formula & symmetry & case & functional & remark & result \\
\hline
Ru & P63/mmc & free-standing 1.07 nm thick (0001) film, 5 atomic layers, with 7.9 Cl atoms/nm² adsorbed in an ordered layer on the top face & RPBE on rescaled r2SCAN geometries & - & density of states at the Fermi level (per atom of the conductor) 1.19 states/(eV atom) \\
(100) surface of Si$_{0.5}$Ge$_{0.5}$ in the 2×1 reconstruction with one H at each end of every dimer & - & etch step (*Ge)2(*SiH)Ge(OH) + H2O(g) → (*Ge)(*SiH)Ge(OH)2 + *GeH (H2O breaking the Ge-Ge back bond), 1.22 nm² cell & HSE06-D3(BJ)//r2SCAN+rVV10 with a ωB97M-V cluster correction & not checked against measurements; one random arrangement of the alloy & adsorption energy before reaction (negative if bound) -0.47 eV; reaction energy (from the separated reactants to the product) 0.38 eV \\
melt-quenched amorphous InGaZnO$_{4}$ (quench rate 3 K/ps) & - & Zn atom (neighbours O at 1.90, 1.94, 1.99 and 2.33 Å; H at 1.81 Å; nearest metal Zn at 2.78 Å; 1.81 Å from the defect) at interstitial H (charge 0; as H on metal; nearest metals Zn at 1.8 Å, Zn at 2.1 Å, In at 2.6 Å, Zn at 2.8 Å and In at 3.1 Å) & r²SCAN & a learned potential made the glass; the structure isn't a minimum in HSE06; the isotropic part lacks core polarization; this form is never the stable one in HSE06 & isotropic ⁶⁷Zn hyperfine coupling -37.4 MHz; principal ⁶⁷Zn hyperfine value (smallest in size) -17.2 MHz; principal ⁶⁷Zn hyperfine value (middle in size) -46.4 MHz; principal ⁶⁷Zn hyperfine value (largest in size) -48.6 MHz \\
the aqueous equilibrium [Pd(OH)5(H2O)]⁻ ⇌ [Pd(OH)6]²⁻ + H⁺ & - & - & ωB97M-V/SMD//B3LYP-D4 with no outer waters and a literature proton hydration energy & this method missed its lab check; the method's mean absolute error on like measurements is 4.1 log units & pKa at 25 °C 8.5; standard Gibbs energy of reaction at 25 °C 48.7 kJ/mol \\